formula & space group & system & theory & remark & result \\
\hline
Ca2YNbO6 & R3 & - & r2SCAN & - & calculated minimum direct band gap 4.59 eV \\
(100) Zn₂TaN₃ surface & Cmc2₁, no. 36 & - & HSE06, with the vacuum from r²SCAN+rVV10 & - & HSE06 ionization potential 6.33 eV; HSE06 electron affinity of the most stable surface 2.75 eV \\
GaAs doped to 10^20.4 cm⁻³ with zinc and grown at 700 °C with the anion chemical potential a fraction 0.5 of the way from the anion-poor to the anion-rich limit & - & - & VASP (PBEsol with hybrid band edges) & - & log₁₀ of the free-hole density n_h in cm⁻³ 19.96; acceptor level E_A 0.0223 eV; supersaturation Δμ 0.165 eV \\
ErAcAl4 & P6/mmm & - & r2SCAN & - & V/N 23.5 Å³ per atom \\
(010) low-temperature Mn₄Al₁₁ surface & - & - & RPBE & - & E_ads(Cl) from RPBE -1.28 eV \\
(001) Be₂Al₃As₃I₄ surface & P4̄2₁m, no. 113 & - & r²SCAN+rVV10 & - & ionisation potential from a semi-local functional 5.18 eV; χ (semilocal DFT) 3.19 eV \\
crystal of BAs with beryllium doping of 10^19.78 per cm³, thermally annealed at 700 °C following 900 °C growth at anion share 0.5 under hydrogen at 10^−1 bar & - & - & our DFT code (r²SCAN) & - & log₁₀ of the free-hole density n_h in cm⁻³ 19.78; log10 of the solid solubility limit in atoms/cm³ 19.52; supersaturation Δμ 0.126 eV \\
(100) orthorhombic antiperovskite Ca₃PN surface & - & - & r²SCAN+rVV10 & - & ionisation energy 2.17 eV \\
Rh₃PbB & Pm3̄m, no. 221 & compare: mixture & LDA & - & LDA equilibrium volume 13.85 Å³ per atom; E_f (LDA) -0.183 eV per atom \\
(210) TiP₂ surface & Pnma, no. 62 & - & PET-MAD & - & E_TS for H₂O dissociation (relaxed and evaluated with an ML potential) -0.36 eV; machine learning force field (MLFF) energy of nondissociative H₂O adsorption at MLFF-relaxed geometries -0.93 eV; H₂O dissociation final-state energy E_FS (adjacent fragments, ML potential energies and geometries) -1.25 eV \\
TaO(AsO₄) & P4/n, no. 85 & ion: Li, by: interstitial, directions: 3 & r²SCAN (on a learned potential's structures, which DFT didn't relax again where its forces were small, with any size correction from that potential's own relaxations) & - & E_m (Li_i, 3D) 0.83 eV \\
RbNaMg₂H₆ & Fm3̄m, no. 225 & - & HSE06 & - & calculated energy band gap 3.63 eV \\
K₂Zr₃Se₆ & C2/m, no. 12 & - & PBE & - & magnetic moment 0.00 μB/atom \\
spinel CdGa₂O₄ & Fd3̄m, no. 227 & - & DD-r²SCANH with spin-orbit coupling & - & smallest vertical gap relative to the band gap E_g, both from DD-r2SCANH 0.08 eV \\
(001) InTiSeBr₅ surface & P2, no. 3 & - & the study of adsorption in HSE06 (starting from r²SCAN+rVV10's structures) & - & E_ad of H using HSE06 -0.37 eV \\
LaNi₄Cu & P6̄m2, no. 187 & - & r2SCAN & - & magnetic moment 0.17 μB/atom \\
TlBi(AsO₄)₂ & I4̄, no. 82 & - & r²SCAN+rVV10 & - & V/N 12.1 Å³ per atom \\
(110) AlGe₁₄VO₃₂ surface & Cmmm, no. 65 & - & r²SCAN+rVV10 & - & ionisation potential from a semi-local functional 8.39 eV; χ (semilocal DFT) 7.17 eV \\
WSe2 with 30% WS2, doped with 10^20.7 cm⁻³ Nb, grown at 650 °C with anion share 0.7 & - & - & our DFT code (r²SCAN) & - & log₁₀ of the free-hole density n_h in cm⁻³ 20.70; acceptor level E_A 0.0905 eV; supersaturation Δμ 0.0181 eV \\
V₂Au₆AlC & P2/m, no. 10 & compare: mixture & RPBE against the same mixture & - & RPBE formation energy with respect to the mixture of competing phases 6 meV/atom \\
PrNiAs₂ & I4̄m2, no. 119 & - & r2SCAN & 4f moments left out & magnetic moment 0.00 μB/atom \\
L10 PdCd & - & - & r2SCAN & - & volumetric mass density 10.75 g/cc; E_compound − E_competing phases -51 meV/atom; atomisation energy per atom 3.05 eV per atom; DOS at E_F 0.23 per eV per atom \\
Nb-doped Ni Σ5(100) twist grain boundary & - & - & our DFT code (PBE) & - & grain-boundary energy γ_GB 0.804 J/m²; energy change on solute segregation -0.582 eV per solute; embrittling potency -0.327 eV per solute; segregation energy E_seg of the most weakly bound solute atom -0.582 eV \\
HoOF & P4̄3m, no. 215 & ion: Cu, by: interstitial, directions: 1 & r²SCAN (on a learned potential's structures, which DFT didn't relax again where its forces were small, with any size correction from that potential's own relaxations) & - & activation energy for interstitial copper hopping 1.84 eV \\